DFT results

crystal & symmetry & theory & E$_{form}$ [eV atom⁻¹] \\
\hline
Ho$_{5}$CuS$_{4}$ & C2/m & r2SCAN & -1.85 \\